Q: What does v2-sregTM give for the (10-10) surface of trigonal CsVMo2O8 in #164 (9.8 Å film)?
A: The magnetic moment is 0.2 μB/atom.

Q: What does HSE06 give for Si at the Al position (Si_Al) (site 2 of 3) in monoclinic ordered Ga0.625Al0.375Sb in #8 (1 in 6) (remark: doubtful: it includes the strain energy of another functional's geometry)?
A: The substitution energy is 1.8 eV.

Q: What does HSE06+D3(BJ) give for Br substituting for Se in Mo2S2SeTe in P-6m2 (1 in 6) (remark: doubtful: it includes the strain energy of another functional's geometry)?
A: The substitution energy is 1.3 eV.

Task: estimate the PBEsol result for neutral Ba on the Ta site (Ba_Ta) in trigonal Ba3ScTa2O9 in #164 (30-atom cell).
Answer: N(E) within ~0.4 eV of E_F 0.217 states/eV per atom

Task: estimate the r²SCAN+rVV10 result for hexagonal TiVInC in #186.
Answer: N(E) within ~0.2 eV of E_F 0.613 states/eV per atom

Q: What does PBEsol give for the (100) surface of monoclinic Fe3Pt4Ni2 in #12 (7.8 Å film)?
A: The surface energy σ is 2.4 J/m^2.

Q: What does RS-DDH give for a neutral O vacancy (site 5 of 5) in Mg2AsPO7 in Cm (55-atom cell)?
A: The theoretical maximum gap around the Fermi energy is 6.993 eV and the theoretical E_LUMO − E_HOMO is 6.993 eV.

Task: estimate the r2SCAN result for Al substituting for Sn (site 3 of 3) in Sn3Ge13 in Cm (1 in 6).
Answer: theoretical E_LUMO − E_HOMO 0.000 eV

Task: estimate the rVV10 result for a free-standing 2D crystal of tetragonal VTe4 in #125 (2 layers).
Answer: work function Φ 5.0 eV

Q: What does PBEsol give for O at the C position (O_C) (site 3 of 3) in 6H-SiC in #186 (1 in 24) (remark: doubtful: the cell, or its vacuum, may be too small for this result)?
A: The theoretical E_LUMO − E_HOMO is 0.028 eV.

Task: estimate the LDA result for the (110) surface of orthorhombic Cu2HgGeS2Se2 in #42 (8.4 Å film) (remark: doubtful: it includes the strain energy of another functional's geometry).
Answer: surface energy σ 0.7 J/m^2

Task: estimate the PET-OMAD-S (machine-learned potential) result for the (001) surface of monoclinic LaGa3 in #12 (6.9 Å film).
Answer: surface energy σ 0.7 J/m^2

Q: What does r2SCAN give for Hf substituting for Nb in Y2NbIr3 in P63/mmc (1 in 6)?
A: The substitution energy is -0.6 eV.

Q: What does HSEsol give for F at the O position (F_O) (site 2 of 3) in monoclinic Ba2Ir3O8 in #12 (1 in 16) (remark: doubtful: the average over energy may be far from the value at the Fermi level itself, and can even change the other way)?
A: The N(E) within ~0.4 eV of E_F is 0.201 states/eV per atom.

Task: estimate the r2SCAN result for a neutral F monovacancy (V_F) (site 2 of 3) in monoclinic KFeAgF6 in #5 (27-atom cell, from the pure elements).
Answer: E_form 2.3 eV

Task: estimate the PBEsol result for orthorhombic Hf2ZnC in #63.
Answer: atomic volume 15 Å^3/atom